Mn2MgF6 in R3, rhombohedral was studied in PBE+U, where its enthalpy of formation equals -3.2 eV/atom.

The O interstitial in CsCl-type HgCa in Pm-3m, cubic was studied in DFT-r2SCAN, where its O binding energy (one added atom) equals 3.59 eV, its volume occupied by a single inserted O atom equals 4.2 Å^3 and its M_tot(host cell + one O atom) − M_tot(host cell) equals 0.00 Bohr magnetons.

Within DFT-r2SCAN, CuNi4O5 in I4/m is found to have a D_calc of 6.90 g cm⁻³, an energy relative to competing phases of 44 meV per atom and a cohesive energy per atom of 4.71 eV/atom.

Ni2Zr3Sc in Pmc21, orthorhombic was studied in DFT-r2SCAN, where its total magnetic moment per atom equals 0.0 Bohr magnetons per atom.

CaMg5Sb2As2 in P-3m1 was studied in DFT-HSE06, where its theoretical smallest valence-to-conduction band separation at the same k-point equals 1.88 eV.

Within DFT-r2SCAN, ZnO is found to have a theoretical energy gap of 1.2 eV. Measurements on it find a band gap of 3.3 eV (hexagonal).

Li2VO8P2 in P21/c, monoclinic was studied in r²SCAN+U, where its largest atomic magnetic moment equals 0.73 Bohr magnetons, its spontaneous magnetization equals 0.00 T and its energy by which FM order is favored over the best competing order equals -1 meV per magnetic atom.

HgTl2F2 in I4/mmm, tetragonal was studied in DFT-HSE06, where its theoretical smallest valence-to-conduction band separation at the same k-point equals 2.73 eV.

AgSbS2 in Cmc21, orthorhombic was studied in r²SCAN+rVV10, where its D_calc equals 5.22 g cm⁻³, its energy relative to competing phases equals 52 meV per atom and its cohesive energy per atom equals 3.24 eV/atom. Experimentally, AgSbS2 (miargyrite, C2/c) has a density of 5.2 g/cm³.

MgZnPtO4 in Imma (temperature: 300, grain: 20) was studied in Boltzmann equation in PET-MAD, on a structure that the potential relaxed and DFT didn't, where its coherence (tunnelling) conductivity normalised to total κ_L at 300 K (BTE, MLIP force constants) equals 1 %, its 4-phonon scattering normalised by total scattering for heat-transporting modes at 300 K (phonon Boltzmann equation, MLFF) equals 8 %, its thermal-conductivity-weighted median phonon mean free path at 300 K from the BTE with a machine-learning interatomic potential equals 139.2 nm and its average lattice thermal conductivity at 300 K for a grain size of 20 nm (BTE, machine-learning potential) equals 5.59 W m⁻¹ K⁻¹.

Within r²SCAN+rVV10, BaNaBO3 in C2/m, monoclinic is found to have a D_calc of 4.57 g cm⁻³ and a cohesive energy per atom of 5.82 eV/atom.

B2 PtZr was studied in DFT-r2SCAN, where its total magnetic moment per atom equals 0.0 Bohr magnetons per atom.

Sc3CoO6 in R3, rhombohedral was studied in r²SCAN+rVV10, where its total magnetic moment per atom equals 0.0 Bohr magnetons per atom.

RhRuSb2 in Pmc21, orthorhombic (element: Sb) was studied in r²SCAN+rVV10, harmonic, where its frequency of the lowest-lying optic mode at the Brillouin-zone centre (r²SCAN, imaginary taken as negative) equals 87 cm^-1, its highest optical phonon frequency at the Gamma point calculated with r2SCAN without LO/TO splitting equals 257 cm^-1, its r2SCAN minimum phonon frequency ω_min over cell-doubling modes (< 0 if imaginary) equals 62 cm^-1, its largest imaginary phonon frequency (r2SCAN, given as negative, 0 if none) equals 0 cm^-1, its highest phonon frequency calculated with r2SCAN equals 259 cm^-1 and its average phonon frequency (r2SCAN) equals 160 cm^-1.

Tl2ScInCl6 in Fm-3m was studied in DFT-r2SCAN, where its theoretical energy gap equals 2.2 eV.

PbInNa2 in Pmmm, orthorhombic was studied in r²SCAN+rVV10, from the optical spectrum, where its free-carrier plasma frequency ω_p equals 7.41 eV.

Within r²SCAN+rVV10, LuH3 in P63/mmc, hexagonal is found to have an enthalpy of formation of -0.7 eV/atom.

tetragonal MoZnSr2O6 was studied in DFT-r2SCAN, where its enthalpy of formation equals -2.6 eV/atom.

Within DFT-r2SCAN, SrKP in P-62m, hexagonal is found to have a Fröhlich polaron coupling constant α_e of conduction-band electrons of 1.07, an E_b of the large electron polaron of 31.9 meV, a Fröhlich polaron coupling constant α_h of valence-band holes of 1.77, a Fröhlich polaron binding energy for holes of 53.9 meV, an average energy of the polar LO modes of 29 meV and a clamped-ion dielectric constant ε_∞ for polaron modeling of 5.93.

ZrNbInC in P-6m2 was studied in DFT-r2SCAN, where its volume equals 17 Å3/atom.

Au3Rb4Cl in Im-3m, cubic was studied in r²SCAN with spin-orbit coupling, where its r2SCAN+SOC band gap equals 1.27 eV.

Within r²SCAN+D4, ThGeTe in I4/mmm, tetragonal is found to have a D_calc of 8.81 g cm⁻³, an energy relative to competing phases of -90 meV per atom and an electronic DOS g(E_F) of 0.20 per eV per atom. In experiments on ThGeTe (tetragonal), the density is 8.97 g/cm³ (powder, X-ray density).

Within r²SCAN+U, LiNbO3-type NiPbO3 is found to have a D_calc of 8.81 g cm⁻³ and an energy relative to competing phases of -19 meV per atom.

NaYC2O6 in Pmc21, orthorhombic was studied in DFT-r2SCAN, where its total magnetic moment per atom equals 0.0 Bohr magnetons per atom.

Within DFT-r2SCAN, InHf4C2S in P-6m2, hexagonal is found to have a D_calc of 11.32 g cm⁻³, an energy relative to competing phases of -4 meV per atom, a cohesive energy per atom of 6.91 eV/atom and an electronic DOS g(E_F) of 0.18 per eV per atom.

Sn2PtNiMg2 in P-4m2, tetragonal was studied in DFT-r2SCAN, where its planar-surface α_s equals 29 %, its plasmonic figure of merit −ε′/ε″ at 633 nm equals 0.91, its reflectance at 633 nm equals 63 %, its T_vis (daylight, 10 nm thick film) equals 43 %, its ΔR between polarizations at 633 nm equals 1 points and its avg. imaginary dielectric constant from band-to-band transitions (800–2500 nm) equals 26.1.

Within an independent-particle absorption spectrum (r²SCAN, shifted to HSE06's gap), trigonal YOF is found to have an E(α = 1 μm⁻¹) of 6.66 eV, a high-frequency dielectric constant ε_∞ in the independent-particle approximation of 3.13, a reciprocal dispersive power of 59.7, a polarization anisotropy of the absorption onset of 0.63 eV and a theoretical offset of the absorption edge above E_g of 0.02 eV.

Within DFT-r2SCAN, BaZn2N2 in P-3m1 is found to have an enthalpy of formation of -0.3 eV/atom.

Within r²SCAN+rVV10, Hf3Cl10 in Cm is found to have a D_calc of 4.50 g cm⁻³, an energy relative to competing phases of 129 meV per atom and a cohesive energy per atom of 4.53 eV/atom.

Within DFT-r2SCAN, Mo2InCsO8 in P-3m1, trigonal is found to have a total magnetic moment per atom of 0.0 Bohr magnetons per atom.

Within DFT-r2SCAN, RhTcYB2 in Fdd2, orthorhombic is found to have a D_calc of 7.13 g cm⁻³, an energy relative to competing phases of 75 meV per atom, a cohesive energy per atom of 6.25 eV/atom and an electronic DOS g(E_F) of 0.30 per eV per atom.

Ga2SrSbH2 in Cm, monoclinic was studied in DFT-r2SCAN, where its theoretical Kane parameter E_p for the transition across the lowest direct bandgap equals 13.40 eV and its theoretical offset of the absorption edge above E_g equals 0.05 eV.